Within DFT (LDA), NiRh2YB (P4/mmm, tetragonal) (+1% uniaxial deformation along [100]) is found to have a calculated E_gap of 0.00 eV.
Y4Hf3ZrPb4 (C2/m) (on the lattice of Y4Hf3ZrSb4) was studied in hybrid DFT (HSE06), where its calculated E_gap equals 0.00 eV.
LaSeBr (P4/nmm) was studied in B3LYP, where its calculated E_gap equals 2.04 eV.
Zn4SSe3 (Cm) (-1.5% biaxial strain in the (001) plane, other dimensions held) was studied in B1WC, where its calculated E_gap equals 2.48 eV.
Within optPBE-vdW, MnCd2Cl6 (P-31m, trigonal) is found to have a calculated E_gap of 1.93 eV.
AlGa2InAs4 (I-4, tetragonal) was studied in DD-RSH-CAM, where its calculated E_gap equals 1.44 eV.
Within SCAN0, Lu2NbVO8 (I-4) is found to have a calculated E_gap of 5.53 eV.
W4La2SiGe3C2 (I4mm, tetragonal) (-0.8% uniaxial deformation along [110]) was studied in hybrid DFT (HSE06), where its calculated E_gap equals 0.00 eV.
Zr2Sc8CdMg (I4/mmm, tetragonal) (+0.8% biaxial strain parallel to (110)) was studied in DFT-PBEsol, where its calculated E_gap equals 0.00 eV.
Within DFT (LDA), Al2Cd2Se5 (P-3m1, trigonal) (in the unit cell of Mg2Al2Se5) is found to have a calculated E_gap of 0.40 eV.
Cu3GaY2O6 (C2/m, monoclinic) was studied in DFT (r2SCAN), where its calculated E_gap equals 2.31 eV.
InCd2KTeSe3 (Cm, monoclinic) was studied in hybrid DFT (HSE06), where its calculated E_gap equals 1.57 eV.
PbSi7C8 (R3m) was studied in DFT (r2SCAN), where its calculated E_gap equals 0.35 eV.
Within hybrid DFT (HSE06), Ni3Nb (Pmmn, orthorhombic) is found to have a calculated E_gap of 0.00 eV.
Within r2SCAN+SOC, TaZrSeTe3 (P3m1, trigonal) is found to have a calculated E_gap of 0.00 eV.
Within hybrid DFT (HSE06), Mo2AlC (R-3m) (on the lattice of Ti2AlC) is found to have a calculated E_gap of 0.00 eV.